DFT results

Q: What does rev-vdW-DF2 give for a single Cl atom bound to the Al/Co-terminated CoAl(110) slab already carrying 17.6 extra Co adatoms per nm² (periodic surface cell of 0.91 square nanometres)?
A: The adsorbate net charge from Bader charge analysis is -0.51 e, the ΔΦ_ads is -0.08 eV and the largest harmonic frequency of the adsorbed species is 234 1/cm.

Task: estimate the PBEsol at r²SCAN's lattice result for Si on Ge's site next to interstitial H in rutile GeO2 [P42/mnm] (charge +1, Cs symmetry, local vibrational mode: the 2nd highest of 4, a bend or wag of H across its bond to O).
Answer: vibrational frequency in the harmonic approximation 1239 1/cm

Q: What does r²SCAN ΔSCF on r²SCAN+rVV10 geometries give for a surface W atom (bonded to 10 W, and to 3 C of the adsorbate; 0.1 Å above the adsorbate-free surface's top heavy atom) beside intact adsorbed Mo(C6H6)2 on pristine tungsten (110) substrate (surface coverage 0.88 nm⁻²) (remark: its lab check passed, but had no case like this; partly dissociated, with a bond stretched by over 18%)?
A: The W 4f7/2 core-level binding energy relative to EF (calibrated against one experimental peak) is 31.27 eV, the W 4f7/2 binding energy shift relative to the substrate peak is -0.12 eV, the W 4f7/2 XPS shift due to initial-state effects, measured from the substrate's own peak is -0.02 eV and the final-state contribution to the W 4f7/2 core-level shift relative to the substrate peak is -0.10 eV.

Task: estimate the HSE06 on r²SCAN geometries result for an O atom (bonded to 2 Ga and 1 Zn; 3.68 Å from the defect) at interstitial H (charge +1; as a hydroxyl; nearest metals Ga at 2.4 Å, Ga at 2.4 Å, Ga at 2.4 Å, Ga at 2.5 Å and Ga at 2.9 Å) in a-GaZnO (Ga:Zn = 5:1) (remark: such values missed their lab check; a learned potential made the glass).
Answer: electric quadrupole coupling constant C_Q of the O-17 nucleus 5.78 MHz

Q: What does RPBE//rev-vdW-DF2 give for the reaction cyclo[C(O)CHCH2CHCHCHCHCH]* → cyclo[CCHCH2CHCHCHCHCH]* + O* on Rh(100)?
A: The intrinsic activation energy of the surface step, from the adsorbed reactant is 1.38 eV.

Task: estimate the ωB97M-V//ωB97X-D3(BJ) result for the gas-phase dissociation HfCp(NMe2)2⁺ → HfCp(NMe2) + NMe2⁺ (rearranged) (remark: not checked against measurements; spin-contaminated).
Answer: E_diss at 0 K 4.41 eV

Q: What does DFT (r2SCAN) give for H at the (221)[1-10] Σ9 STGB of fcc Ir (interstitial, 2.25 solute atoms/nm²)?
A: The shortest H-Ir contact is 1.72 Å, the Bader partial charge on the H solute is -0.05 e and the expansion normal to the boundary relative to the clean boundary is 0.05 Å.

Q: What does DD-r²SCAN give for the Be(Al)–H(i) pair in cubic AlAs (most stable geometry for each charge state) (remark: not checked against measurements)?
A: The relaxation volume ΔV_rel of the 0 charge state is -0.6 Å^3, the rate of change of formation energy with (001) in-plane biaxial tensile strain at charge 0 is 3 meV/%, the strain derivative of the defect formation energy for uniaxial stress along [110] (tensile strain positive), charge state 0, minimum over defect orientations is -12 meV/% and the rate of change of the formation energy with uniaxial-stress tensile strain along [110], q = 0, highest value over orientations is 15 meV/%.

Q: What does HISS give for In on P's site near the interface of pseudomorphic In0.5Ga0.5As on InP(001) (2.1 Å into the InP from interface 1, at a site bonded to 4 In) (remark: one site in one model; shallow levels aren't counted)?
A: The stable charge state q at EF = EV (In0.5Ga0.5As) is 1 e and the q (EF at In0.5Ga0.5As CBM) is -1 e.

Task: estimate the r²SCAN+rVV10 result for the reaction S-S + CH3OH → S-OCH3 + H-S of one molecule with one S-S bond in amorphous GeS2 network (representative site, S–S bond 2.05 Å, attacked S bound to 1 S and 1 Ge, leaving S bound to 1 S and 1 Ge at 101° to the bond) (remark: not checked against measurements; a learned potential made the glass).
Answer: energy of the pre-reaction complex relative to the gas-phase molecule and the bare glass -0.29 eV

Task: estimate the rev-vdW-DF2 result for AlH(CH3)2* dissociation to Al(CH3)2* and H* on the Al/Sc-terminated Al3Sc(111) surface at a preadsorbed I coverage of 5.2 nm⁻² (periodic surface cell of 1.16 square nanometres) (remark: this method missed its lab check on clean surfaces' barriers; it binds differently on the clean surface).
Answer: change in transition-state energy from the clean surface, with both energies relative to the gas 0.54 eV

Task: estimate the r²SCAN on HSE06 geometries result for the Ca(Al)–O(N) pair in wurtzite AlN [P63mc] (charge +1, spin 1/2, about C1 symmetry, nucleus: O with 3 Al at 1.87 to 1.89 Å and 1 Ca at 2.20 Å, part of the defect, 3.75 Å from the atom with the most spin) (remark: in a test radical the isotropic part was over 25% off the all-electron value).
Answer: isotropic ¹⁷O hyperfine constant A_iso 0.26 MHz and anisotropic ¹⁷O hyperfine coupling constant b (A∥ = a + 2b) -0.14 MHz